First-principles data

Formula	Space group	System	Functional	Mean distance to the nearest neighbour [Å]	Distance between the film's outermost nuclei [Å]	Shortest distance between two atoms [Å]
In3NPAs(11-20)	#156	d_slab = 8.0 Å	DFT-PBEsol	2.335	7.162	2.083
CoWP(010)	#62	d_slab = 7.5 Å	DFT-PBE	2.298	5.845	2.215
MgCd2SeTe2(11-20)	#156	d_slab = 8.9 Å	DFT (r2SCAN)	2.674	7.540	2.523
ordered In0.2Ga0.4Al0.4P(11-20)	#160	d_slab = 5.9 Å	DFT-PBEsol	2.357	4.673	2.313